Calculated properties

Within HSE06, iron at an interstitial site (Feᵢ) in 4H-SiC (No. 186) (lowest-energy structure taken separately for each charge) (remark: not checked against measurements) is found to have an algebraically smallest eigenvalue of Pij, the elastic dipole tensor, in the 0 charge state (positive if the crystal expands) of 12.2 eV, an intermediate principal elastic dipole component, charge 0 (sign convention: positive = expansive) of 14.9 eV and a largest principal value of the elastic dipole tensor in charge state 0 (positive for lattice expansion) of 14.9 eV.